Σ9 (114)[1-10] symmetric tilt grain boundary in diamond-cubic Si by r2SCAN (remark: a lower structure may exist; may depend on the cell's size) => nearest-neighbor Si-Si distance 2.31 Å